WC predicts that a (100)-oriented Hf6C3N2O surface (space group C2/m, #12) (13.7 Å thick film) has a near-Fermi-level density of states (DOS, window half-width ≈ 0.2 eV) of 0.232 states/eV per atom. HSE06 predicts that a thin (100)-oriented layer of AuNb2 (~8 Å thick, outermost Nb replaced by Zr) has a computed band gap of 0.00 eV. PET-OMAD-S (machine-learned potential) gives Zn3Y3InMg2 (space group Amm2, #38) a transverse wave speed cT in a polycrystalline solid of 2.472 km/s and a θD from the mean sound velocity of 293.6 K. rev-vdW-DF2 predicts that a (110) film of ScZr4N5 (about 10 Å thick ({210} on the underlying cubic axes), with O for the outermost N) has a work function φ of 2.66 eV. r²SCAN+D3(BJ) predicts that a free-standing 2D crystal of AlPSe3 (space group R3, #146) (1 layer thick) (remark: doubtful) has an electron affinity of 3.72 eV. HSE06 predicts that the point defect Mo_W (site 1 of 2) in WMg3O6 (space group R-3, #148) (1/4 substitution) (remark: doubtful: it includes the strain energy of another functional's geometry) has a substitution energy E_sub of 1.15 eV. r2SCAN predicts that As substituting for Se in Ag2ZnGeSe4 (space group I-4) (1 in 16) has a substitution energy E_sub of 1.39 eV. AM05 predicts that cubic Laves phase Co2Ti has a near-Fermi-level density of states (DOS, window half-width ≈ 0.4 eV) of 1.408 states/eV per atom. GAM predicts that ordered InAs0.5Sb0.5 (space group I-42d, #122) has a Hill shear modulus of 21.60 GPa, an isotropic Young's modulus in the Voigt–Reuss–Hill (VRH) scheme of 53.58 GPa, a stiffness matrix element C11 of 54.52 GPa, a stiffness matrix element C12 of 24.37 GPa, a stiffness matrix element C13 of 24.47 GPa and a stiffness matrix element C33 of 53.89 GPa. r²SCAN+rVV10 predicts that the point defect Vac_Pb^{×} in Ti4Pb2O9F2 (space group C2/m, #12) (34-atom supercell, referenced to the pure elements) has a formation enthalpy of 5.48 eV. PBEsol predicts that Ru3Co3Ni2Al4 (space group P2/m) has an average volume per atom of 11.9 A^3/atom. HSEsol predicts that a (110)-oriented Hg3Cs2Ge2S8 surface (space group P-1, #2) (8.0 Å thick film) (remark: doubtful: it includes the strain energy of another functional's geometry) has an E_surf of 0.23 J/m2. r2SCAN gives a neutral K vacancy in K2VBr6 (space group Fm-3m) (36-atom cell) (remark: doubtful) a near-Fermi-level density of states (DOS, window half-width ≈ 0.4 eV) of 0.429 states/eV per atom. rMS-RPBEl gives ZnScLa2 (space group P4mm, #99) (remark: doubtful: it includes the strain energy of another functional's geometry) a heat of formation of -0.14 eV/atom. r2SCAN gives the point defect N_O (site 1 of 2) in Mn2GaLiO6 (space group R3, #146) (doped with 16.7% nitrogen) (remark: doubtful) a lattice constant a of 4.930 Å, a lattice parameter c of 13.13 Å, a mean dopant-site bond length (CN = 4) of 2.031 Å and a per-atom volume change ΔV/V0 of 1.277 %. rev-vdW-DF2 predicts that the point defect Te_Sb^{×} in AuSbTe2 (space group Cmmm, #65) (32-atom supercell, referenced to the pure elements) has a formation enthalpy of -0.09 eV. PET-OMat-S (machine-learned potential) gives Pd substituting for Pt in BaPtP2 (space group P2/m) (1 in 8) a substitution energy E_sub of 0.46 eV. vdW-DF3-opt1 predicts that HgAg2SiS3Te (space group Cm, #8) (remark: doubtful: it includes the strain energy of another functional's geometry) has a heat of formation of -0.29 eV/atom. HSE06 predicts that a thin (100)-oriented layer of MgRb2HF3 (t_film ≈ 10 Å, surface ∥ parent {100}_tet, K replacing the outermost Rb) has a computed Eg^dir of 5.034 eV. PBEsol gives ordered Ta1.5Nb0.5O5 (space group Pm, #6) (remark: doubtful) a hole conductivity effective mass (directional harmonic mean) of 4.884 mₑ. r2SCAN predicts that a neutral W-on-Mo antisite in W4Mo (space group I4/m) (25-atom cell) has a near-Fermi-level density of states (DOS, window half-width ≈ 0.4 eV) of 0.469 states/eV per atom. r2SCAN gives BaTlSb (space group P63mc) a hole conductivity effective mass (directional harmonic mean) of 0.466 mₑ. r2SCAN predicts that Ge substituting for Ga in ScRu2Ga2 (space group P4/mbm) (1 in 12) has a substitution energy E_sub of 0.17 eV. r2SCAN gives Cu7Si (space group Fm-3m, #225) a near-Fermi-level density of states (DOS, window half-width ≈ 0.4 eV) of 0.264 states/eV per atom.